Task: estimate the GGA-PBEsol result for hexagonal ZrTiNb (P-6m2, #187).
Answer: average DOS within approximately ±0.4 eV of the Fermi level 1.399 states/eV per atom and mixing energy relative to ZrTi2 and ZrNb2 in the P-6m2 structure 28.71 meV/atom

Task: estimate the MS2 result for Ca substituting for Sr in SrAg2Ga (R-3m) (25% Ca).
Answer: average DOS within approximately ±0.4 eV of the Fermi level 0.464 states/eV per atom

Q: What does GGA-PBEsol give for Al substituting for Si (site 8 of 8) in HfTi7Si8 (Pm) (3.12% Al)?
A: The average DOS within approximately ±0.4 eV of the Fermi level is 0.397 states/eV per atom.

Q: What does WC give for a Sn_Si center in orthorhombic Hf2CSi (Imm2, #44) (25% Sn)?
A: The average DOS within approximately ±0.4 eV of the Fermi level is 0.624 states/eV per atom.

Task: estimate the r²SCAN result for a neutral H_i center in cubic TiNbCo4 (F-43m, #216) (24-atom cell).
Answer: average DOS within approximately ±0.4 eV of the Fermi level 1.139 states/eV per atom, spin polarization around the Fermi energy 2.32 % and maximum site-projected spin moment 1.549 μB

Task: estimate the r²SCAN result for Si4Ge3Sn (P3m1).
Answer: average DOS within approximately ±0.4 eV of the Fermi level 0.084 states/eV per atom

Task: estimate the r²SCAN result for tetragonal Hf2CN (P4/mmm, #123).
Answer: average DOS within approximately ±0.4 eV of the Fermi level 0.207 states/eV per atom, maximum zone-centre vibrational frequency of the computational cell 581.1 cm-1 and mixing energy relative to HfC and HfN in the Fm-3m structure -74.63 meV/atom

Q: What does GGA-PBE give for Fe substituting for Cu in AuCuSn8 (C222) (1 in 4)?
A: The average DOS within approximately ±0.4 eV of the Fermi level is 0.452 states/eV per atom.

Task: estimate the GGA-PBEsol result for a neutral Si-on-Ti antisite in TiNb2TaSi4 (Pmm2) (32-atom cell).
Answer: average DOS within approximately ±0.4 eV of the Fermi level 0.486 states/eV per atom

Task: estimate the GGA-PBE result for a neutral Ti vacancy (site 2 of 3) in ZrTi5N6 (C2/m) (36-atom cell).
Answer: average DOS within approximately ±0.4 eV of the Fermi level 0.353 states/eV per atom

Task: estimate the revPBE result for a Ge_Si center (8-fold site) in tetragonal BaIn4Si3 (P4/mmm, #123) (8.33% Ge).
Answer: average DOS within approximately ±0.4 eV of the Fermi level 0.484 states/eV per atom

Q: What does GGA-PBE give for a neutral H_i center in cubic W (tungsten) (Im-3m, #229) (32-atom cell)?
A: The average DOS within approximately ±0.4 eV of the Fermi level is 0.507 states/eV per atom.